Task: estimate the WC result for triclinic AgCd2Ge2Li3Se6Te2 [P1, #1] (remark: doubtful: it includes the strain energy of another functional's geometry).
Answer: energy of mixing from Li2CdGeSe3Te and Ag2CdGeSe3Te in the Cm structure -0.473 meV/atom

Task: estimate the WC result for triclinic Ag3Cd2Ge2LiSe6Te2 [P1, #1] (remark: doubtful: it includes the strain energy of another functional's geometry).
Answer: energy of mixing from Li2CdGeSe3Te and Ag2CdGeSe3Te in the Cm structure -0.082 meV/atom